Calculated properties

We ran DFT-r2SCAN on Y4GaS2 (Cmcm) and found that its bulk modulus K is 78 GPa.
When Ag2PSe3 (P212121) is calculated with DFT-r2SCAN, the electron effective mass m* is 0.65 m_e.
We ran DFT-r2SCAN on Al10Ge2O19 (Cmc2_1) and found that its energy separation between the two highest valence bands is 0.00 eV.
When MgIn2VO6 (P1) is calculated with r²SCAN+U, the C24 is 16.7 GPa, the C25 is 0.1 GPa, the C26 is 3.1 GPa, the C34 is 5.8 GPa, the C35 is 6.3 GPa and the C36 is 0.9 GPa.
When ordered LaZn2In1.5Ga0.5 (P-4m2) is calculated with DFT-r2SCAN, the formation energy is -0.48 eV/atom.
When Na6U2Mo4O21 (P-1) is calculated with DFT-r2SCAN, the rigidity modulus is 20.9 GPa, the E-modulus is 53.9 GPa, the negative ratio of transverse to axial strain is 0.29, the crystal density is 4.75 g/cm^3, the modulus of hydrostatic compression is 39.3 GPa and the universal anisotropy is 0.81.
When RbIF8 (P4/nmm) is calculated with DFT-r2SCAN, the formation energy relative to the convex hull is 0.0 meV atom⁻¹, the energy of cohesion is 2.70 eV/atom, the crystal density is 4.21 g/cm^3 and the E_form (SOC) is -1.787 eV/atom.
When Sc3PdGa3 (C2/m) is calculated with DFT-r2SCAN, the imaginary part of the interband dielectric function at 0.5 eV is 62, the imaginary part of the interband dielectric function at 0.75 eV is 50, the imaginary part of the interband dielectric function at 1 eV is 39, the imaginary part of the interband dielectric function at 1.25 eV is 31, the imaginary part of the interband dielectric function at 1.5 eV is 21 and the imaginary part of the interband dielectric function at 2 eV is 14.
We ran r²SCAN+U on Cs3MnF5 (I4/mcm) and found that its magnetic moment is 0.00 μB/atom.
We ran DFT-HSE06 on Cs3LaTm2Se6 (C2/m) (remark: 4f levels left out) and found that its computed bandgap energy is 2.70 eV.
When In12GaSn3 (P4/mmm) is calculated with DFT-r2SCAN, the width of the photon-energy range with hyperbolic dispersion is 0.00 eV and the mean imaginary part of the interband dielectric function from 800 to 2500 nm is 59.
When C15H15BrN2O3 (P-1) is calculated with r²SCAN+rVV10, the cell volume per atom is 9.4 Å³/atom.
When BaCaSn3 (Cmcm) is calculated with DFT-r2SCAN, the imaginary part of the interband dielectric function at 3 eV is 12 and the imaginary part of the interband dielectric function at 5 eV is 6.2.
We ran DFT-r2SCAN on the 99Ru Mössbauer spectrum of Zr13Ru2 (P-1) and found that its Ru Mössbauer shift δ (w.r.t. Ru metal) is 0.27 mm/s, its quadrupole coupling eQV_zz at the Ru site is -0.77 mm/s, its zz component of the Ru electric-field-gradient tensor in its principal axis system is -9.99 ×10²¹ V/m² and its Ru-site field-gradient asymmetry parameter is 0.39.
We ran r²SCAN+rVV10 on TlYIn2I6 (R3) and found that its computed bandgap energy is 2.67 eV.
We ran DFT-r2SCAN on LaPdPt4 (F-43m) and found that its unscreened Drude plasma energy is 3.88 eV, its lowest plasmon frequency is 9.99 eV, its solar absorptance αs (opaque) is 37 %, its VLT (10 nm film) is 16 % and its mean imaginary part of the interband dielectric function from 800 to 2500 nm is 46.
We ran DFT-r2SCAN on NiCu4Zn15 (P4/mmm) and found that its imaginary part of the interband dielectric function at 3 eV is 12 and its imaginary part of the interband dielectric function at 5 eV is 5.5.
When La4GeTe3 (Cmmm) is calculated with r²SCAN+rVV10, the electron occupation of the 5d subshell per lanthanum atom is 2.1, the electron occupation of the 4f subshell per lanthanum atom is 0.2, the barycentre of the filled part of the La 4f band referenced to the Fermi energy is -2.02 eV, the electron occupation of the 4s subshell per germanium atom is 1.4, the barycentre of the filled part of the Ge 4s band referenced to the Fermi energy is -7.76 eV and the electron occupation of the 4p subshell per germanium atom is 3.1.
When MnCrN2 (I-42d) is calculated with DFT-r2SCAN, the magnetic moment is 0.50 μB/atom.
We ran r²SCAN+U on MgGa2V3O8 (C2/m) and found that its Drude plasma frequency is 1.09 eV, its root-mean-square Fermi velocity is 2.92 ×10⁵ m/s, its product of electrical resistivity ρ and carrier mean free path λ is 129 ×10⁻¹⁶ Ω m², its ωp,min is 0.03 eV, its maximum plasma energy ħω_p is 1.89 eV and its product of bulk resistivity and mean free path (ρ0λ) along the optimal axis is 43.1 ×10⁻¹⁶ Ω m².
We ran DFT-r2SCAN on Sc3PdGaAl2Ge2 (Amm2) and found that its bulk modulus K is 107 GPa.
When ZnMnSn2O6 (R3) is calculated with r²SCAN+U, the average Bader charge of Zn is 1.38 e, the average Bader charge of Mn is 1.55 e, the average Bader charge of Sn is 2.52 e and the average Bader charge of O is -1.33 e.
We ran DFT-r2SCAN on BaCa2Ag2In2 (R-3m) and found that its Ba 5d partial density of states at the Fermi level per eV per Ba atom is 0.65, its Ca 3d partial density of states at the Fermi level per eV per Ca atom is 0.56, its Ag 4d partial density of states at the Fermi level per eV per Ag atom is 0.084, its In 5s partial density of states at the Fermi level per eV per In atom is 0.024 and its In 5p partial density of states at the Fermi level per eV per In atom is 2.00.
We ran DFT-r2SCAN on LaFe2C3 (Cmcm) and found that its average Bader charge of La is 1.73 e, its average Bader charge of Fe is 0.65 e and its average Bader charge of C is -1.01 e.